Computed values

Within r2SCAN, an extra Hf atom in amorphous Ru50Zr50 (relaxed from the largest voids, mean over sites) (remark: not checked against measurements; a learned potential made the glass; other atoms move most in some hops) is found to have a transition-state solution energy for the easiest hop, relative to bulk hafnium of 1.05 eV.
Within r2SCAN, an extra In atom in amorphous Ti37Al27C36 (relaxed from the largest voids, mean over sites) (remark: this method missed its lab check; a learned potential made the glass; other atoms move most in some hops; an estimate, as the glass settled further at some sites; single hops understate the barrier to diffusion) is found to have a transition-state solution energy for the easiest hop, relative to bulk indium of 2.52 eV.
Within r2SCAN, an additional palladium atom in the amorphous Ru₇₀Ta₃₀ matrix (largest-void insertion with ionic relaxation, mean of the per-site values) (remark: not checked against measurements; a learned potential made the glass; some hops end in hardly any well) is found to have a transition-state solution energy for the easiest hop, relative to bulk palladium of 2.08 eV.
Within r2SCAN, an extra Rh atom in amorphous Ta4N5 (relaxed from the largest voids, mean over sites) (remark: this method missed its lab check; a learned potential made the glass; an estimate, as the glass settled further at some sites; the glass settled further at some sites; single hops understate the barrier to diffusion) is found to have a transition-state solution energy for the easiest hop, relative to bulk rhodium of 1.60 eV.